Simulation summary

B4As3P [Cm]
functional: optB86b-vdW
volume: 13.3 Å³ per atom

Hf2SiO [P6_3/mmc], (0001) plane strained biaxially by +0.5%
functional: PET-OMat-S (machine-learned potential)
remark: without LO-TO splitting
highest-frequency Γ mode without LO–TO splitting: 397 1/cm

ordered Zr0.5Hf0.5Ru [Fm-3m], at the lattice parameters of ZrNbRu2
functional: TM
mean density of states in a window of roughly ±0.2 eV centred on E_F: 0.203 states/eV per atom
mean magnitude of the group velocity on the Fermi surface: 5.121 10⁵ m/s

MgCdO2 [R-3m]
functional: MACE-MPA-0 (machine-learned potential)
enthalpy of formation: -1.95 eV per atom

Cu3N [Pm-3m], +1.6% biaxial strain in the (110) plane
functional: HSE06
calculated density: 6.012 g/cm3
average nearest-neighbor distance: 1.917 Å
shortest N–neighbor distance in the first coordination shell: 1.909 Å
longest N–X distance (X = first-shell neighbor): 1.940 Å
ε_zz (z normal to the (110) plane): -1.623 %
observed: unstrained Cu3N (Pm-3m): density = 5.84 g/cm³ (298 K)

Hf2GaSb3 [P-4m2]
functional: HSE06
remark: without LO-TO splitting
highest-frequency Γ mode without LO–TO splitting: 200 1/cm

Pt7Ni [Fm-3m], (001) plane strained biaxially by +2%
functional: r²SCAN+rVV10
remark: doubtful
magnetic moment: 0.39 μ_B/atom

Cu2ZnSiS2Se2 [Fmm2], (001) plane strained biaxially by -1%
functional: HSE06
lattice parameter a: 7.489 Å
lattice parameter b: 7.620 Å
cell length c: 11.03 Å
calculated density: 4.672 g/cm3
average nearest-neighbor distance: 2.251 Å
shortest Zn–neighbor distance in the first coordination shell: 2.390 Å

LaYGaSi [F-43m]
functional: HSE12
volume: 24.1 Å³ per atom

TaFePtPd [I-4m2], (001) plane strained biaxially by -2%
functional: r2SCAN
volume: 14.5 Å³ per atom

MgScIrGe [F-43m]
functional: TASK
theoretical VBM–CBM gap: 1.10 eV

Cd3Sc3As3Se2S [Cm]
functional: r²SCAN+D3(BJ)
one-third of the trace of the high-frequency dielectric tensor: 6.986
directionally averaged long-wavelength refractive index: 2.643

RbBrF2 [R-3m], (0001) plane strained biaxially by -1.5%
functional: SevenNet-l3i5 (machine-learned potential)
remark: doubtful: it relaxed to a cell whose proportions differ from the given one's by over 8%
total energy per atom referenced to zero strain: 0.610 meV atom⁻¹
average in-plane stress (σ_xx + σ_yy)/2 (tensile > 0): -0.216 GPa

BaSrPt2Ni2 [Imm2]
functional: LDA
mean density of states in a window of roughly ±0.4 eV centred on E_F: 0.653 states/eV per atom

Cu2Ga2Se3Te [C2], +1.2% shear strain between [100] and [010]
functional: HSE06
theoretical E_g^dir: 1.306 eV
total energy per atom referenced to zero strain: 0.427 meV atom⁻¹
shear stress: 0.485 GPa

rock-salt SrO, +2.4% equibiaxial strain in (110), other strain components zero
functional: PBEsol
lowest optical phonon frequency at Γ (imaginary shown as negative): 156.3 1/cm
one-third of the trace of the high-frequency dielectric tensor: 3.870
directionally averaged long-wavelength refractive index: 1.967
observed: unstrained SrO (Fm-3m): refractive index = 1.871 (at 589 nm); unstrained SrO (rock-salt, Fm-3m): electronic permittivity = 3.2

CoAlSi [F-43m]
functional: LDA
enthalpy of formation: -0.51 eV per atom

LiInGe2O6 [R3]
functional: SevenNet-0 (machine-learned potential)
enthalpy of formation: -1.65 eV per atom

LiIBr2 [R-3m]
functional: r2SCAN
remark: doubtful
one-third of the trace of the high-frequency dielectric tensor: 4.443
directionally averaged long-wavelength refractive index: 2.108

Ca2AlSn3Ge4 [Cm]
functional: r2SCAN
mean density of states in a window of roughly ±0.4 eV centred on E_F: 0.199 states/eV per atom
maximum zone-centre vibrational frequency of the computational cell: 249.3 1/cm

ZrSnSe4 [P-1]
functional: HSE06+D3(BJ)
mean density of states in a window of roughly ±0.4 eV centred on E_F: 0.095 states/eV per atom

RbKNa2SeS [Imm2]
functional: r2SCAN
volume: 28.5 Å³ per atom

half-Heusler TiIrAs [F-43m]
functional: r2SCAN
remark: without LO-TO splitting
highest-frequency Γ mode without LO–TO splitting: 257 1/cm

Si2CSn [Fmm2], (010) plane strained biaxially by +1.5%
functional: PBEsol
lowest optical phonon frequency at Γ (imaginary shown as negative): 132.7 1/cm